GaAlAs2 (P-4m2) doped with sulfur to 3.4×10²⁰ cm⁻³ (1.56% of the arsenic sites), ordered alloy, periodic array of neutral dopants, at the undoped r2SCAN lattice, no spin-orbit coupling by r2SCAN (remark: not checked against measurements) -> CBM-referenced Gamma-valley energy of the dopant-free host 0.074 eV, conduction valley shift (EΓ − Ec)_doped − (EΓ − Ec)_undoped -0.024 eV, Ec(0.94 of Γ→M) − E_CBM in the undoped host 0.304 eV, change in the conduction valley energy at 0.94 of the Γ→M path relative to the band edge due to doping 0.025 eV